Calculated properties

| Crystal | Space group | Method | Remark | net magnetization [Bohr magnetons per atom] |
|---|---|---|---|---|
| O₈Ta₂W | No. 63 | r2SCAN+rVV10 | - | 0.0 |
| O₈Sn₃Ti | No. 13 | r2SCAN+rVV10 | - | 0.0 |
| Ni₃O₈V₂ | No. 212 | DFT-HSE06 | the magnetic order is undecided | 0.1 |
| SiTaW | No. 69 | DFT-r2SCAN | - | 0.0 |
| CdClH₃I₂O | No. 164 | r2SCAN+rVV10 | - | 0.0 |
| IrMo₄O₁₆Sc₃ | No. 71 | r2SCAN+U | - | 0.0 |
| As₂RbSi₆TaTi₃ | No. 38 | DFT-r2SCAN | - | 0.0 |
| CdGe₄In₄N₁₂Zn₃ | No. 1 | DFT-r2SCAN | - | 0.0 |
| delafossite YCuO2 | R-3m | DFT-HSE06 | - | 0.0 |
| HORb | No. 36 | DFT-r2SCAN | - | 0.0 |
| BrCd₂PSSeZn₂ | No. 17 | DFT-r2SCAN | - | 0.0 |
| TeZn | No. 205 | r2SCAN+rVV10 | - | 0.0 |